PET-OMat-S (machine-learned potential) run on corundum-type rhodium(III) oxide, under biaxial strain of +2% in the (0001) plane finished: strain energy Es = 7.887 meV per atom, mean biaxial stress (tension positive) = 5.912 GPa
GFN1-xTB (tight binding) run on orthorhombic RuCoNi2Si8 in Cmmm, under biaxial strain of +2.25% in the (001) plane finished: strain energy Es = 5.466 meV per atom, mean biaxial stress (tension positive) = 2.406 GPa
PET-OMAD-S (machine-learned potential) run on carbon, two-dimensional structure, uniaxial strain εyy = +4.8%, y in-plane and ⊥ shortest lattice vector finished: strain energy Es = 58.89 meV per atom, 2D uniaxial stress σ (positive in tension) = 14.57 N/m
LDA run on CdI2-type nickel dioxide, under biaxial strain of -0.75% in the (0001) plane finished: strain energy Es = 1.523 meV per atom, mean biaxial stress (tension positive) = -3.612 GPa
rigid-ion Morse (force field) run on rutile tin dioxide, under biaxial strain of +3% in the (001) plane finished: strain energy Es = 25.72 meV per atom, mean biaxial stress (tension positive) = 10.94 GPa
SevenNet-0 (machine-learned potential) run on rhombohedral RuNiGe4 in R-3m, under biaxial strain of +3% in the (11-20) plane finished: strain energy Es = 6.371 meV per atom, mean biaxial stress (tension positive) = 1.762 GPa
PET-OMat-S+D3(BJ) (machine-learned potential) run on zinc-blende CdTe in F-43m, -1.2% uniaxial strain along [110] finished: strain energy Es = 0.421 meV per atom, axial stress under uniaxial loading (tensile positive) = -0.348 GPa
MACE-MPA-0 (machine-learned potential) run on trigonal Ag5HgSbO6 in P-31c, (11-20) plane strained biaxially by -3.6%, remaining dimensions unchanged finished: strain energy Es = 29.89 meV per atom, mean biaxial stress (tension positive) = -9.521 GPa
PBE run on low quartz (silica), under biaxial strain of +1.6% in the (0001) plane finished: strain energy Es = 1.203 meV per atom, mean biaxial stress (tension positive) = 1.236 GPa
PET-OMAD-S (machine-learned potential) run on rhombohedral KCd4P3 in R-3m, under biaxial strain of -1.5% in the (0001) plane finished: strain energy Es = 4.098 meV per atom, mean biaxial stress (tension positive) = -1.900 GPa
EAM (force field) run on cubic CuZr in Pm-3m, (111) plane strained biaxially by +3%, remaining dimensions unchanged finished: strain energy Es = 25.24 meV per atom, mean biaxial stress (tension positive) = 7.537 GPa
PBE+D3(BJ) run on CuSnO2 in P4mm, -3% uniaxial strain along [100], other dimensions held (remark: doubtful) finished: strain energy Es = 7.974 meV per atom
PET-OMat-S (machine-learned potential) run on hexagonal thorium monosilicide in P63/mmc, uniaxial strain ∥ [0001]: +1.5% finished: strain energy Es = 4.242 meV per atom, axial stress under uniaxial loading (tensile positive) = 2.636 GPa
PBE run on Rb4HCl3 in P4/mmm, -1.5% biaxial strain in the (100) plane finished: strain energy Es = 2.019 meV per atom, mean biaxial stress (tension positive) = -0.412 GPa
MACE-MPA-0 (machine-learned potential) run on orthorhombic TiW in Cmmm, (010) plane strained biaxially by +1.6%, remaining dimensions unchanged finished: strain energy Es = 9.749 meV per atom, mean biaxial stress (tension positive) = 5.823 GPa
MACE-MPA-0 (machine-learned potential) run on tetragonal K2NaMnF6 in I4/mmm, (001) plane strained biaxially by +2.4%, remaining dimensions unchanged finished: strain energy Es = 4.919 meV per atom, mean biaxial stress (tension positive) = 1.952 GPa
SevenNet-l3i5 (machine-learned potential) run on trigonal Bi2Se in P-3m1, under biaxial strain of +1.2% in the (10-10) plane finished: strain energy Es = 1.360 meV per atom, mean biaxial stress (tension positive) = 0.554 GPa
PET-OMAD-S+D3(BJ) (machine-learned potential) run on monoclinic HfSn3S8 in P2/m, (001) plane strained biaxially by +1%, remaining dimensions unchanged finished: strain energy Es = 2.141 meV per atom, mean biaxial stress (tension positive) = 1.603 GPa
PBEsol run on monoclinic Ge2SbPO in Cm, under biaxial strain of -0.75% in the (100) plane finished: strain energy Es = 0.969 meV per atom, mean biaxial stress (tension positive) = -0.920 GPa
PET-OMAD-S (machine-learned potential) run on cubic ZnCuRh4O8 in F-43m, under biaxial strain of -3.6% in the (111) plane finished: strain energy Es = 17.40 meV per atom, mean biaxial stress (tension positive) = -7.413 GPa
r²SCAN run on AgAu2Sn in Pmm2, +1.2% uniaxial strain along [010] (remark: doubtful: the k-mesh, or the interpolation on it, may be too coarse) finished: strain energy Es = 0.653 meV per atom, axial stress under uniaxial loading (tensile positive) = 0.714 GPa
PBEsol run on GeSi2O6 in C2, +3% biaxial strain in the (001) plane, other dimensions held finished: strain energy Es = 5.022 meV per atom, mean biaxial stress (tension positive) = 2.220 GPa
PET-MAD-S 1.6 (machine-learned potential) run on MgSiAs2O8 in Amm2, +2% uniaxial strain along [010], other dimensions held finished: strain energy Es = 3.956 meV per atom, axial stress under uniaxial loading (tensile positive) = 5.556 GPa
PBEsol run on monoclinic Ta2As3P in Cm, uniaxial strain ∥ [001]: +1% finished: strain energy Es = 1.372 meV per atom, axial stress under uniaxial loading (tensile positive) = 2.544 GPa
PET-OMAD-S (machine-learned potential) run on cubic RuAgO3 in Fd-3m, uniaxial strain ∥ [111]: +1.5% finished: strain energy Es = 1.624 meV per atom, axial stress under uniaxial loading (tensile positive) = 2.800 GPa
PET-OMAD-S+D3(BJ) (machine-learned potential) run on In2AlN3 in Cmc21, -3% uniaxial strain along [010] finished: strain energy Es = 6.730 meV per atom, axial stress under uniaxial loading (tensile positive) = -5.352 GPa
rigid-ion Morse (force field) run on orthorhombic lithium metatitanate in Immm, [001]–[100] shear strain: +1.12% finished: strain energy Es = 0.137 meV per atom, stress in shear = 0.442 GPa
SevenNet-0 (machine-learned potential) run on orthorhombic Pb2TiSnO6 in Pmm2, under biaxial strain of -2.4% in the (001) plane (remark: doubtful: it relaxed to a cell whose proportions differ from the given one's by over 8%) finished: strain energy Es = -5.258 meV per atom, mean biaxial stress (tension positive) = 2.066 GPa
PET-OMat-S (machine-learned potential) run on orthorhombic yttrium chromite, under biaxial strain of +1.5% in the (001) plane (remark: not the ground state) finished: strain energy Es = 4.776 meV per atom, mean biaxial stress (tension positive) = 4.458 GPa
PET-MAD-S 1.6 (machine-learned potential) run on W2TiGeSi5 in I4mm, +3% biaxial strain in the (001) plane finished: strain energy Es = 27.75 meV per atom, mean biaxial stress (tension positive) = 10.23 GPa
PET-OMat-S (machine-learned potential) run on MoS2, sheet, +0.75% uniaxial strain along a shortest lattice vector finished: strain energy Es = 0.576 meV per atom, 2D uniaxial stress σ (positive in tension) = 0.836 N/m
PBEsol run on ScBN2 in Cm, +0.8% biaxial strain in the (100) plane finished: strain energy Es = 1.538 meV per atom, mean biaxial stress (tension positive) = 3.309 GPa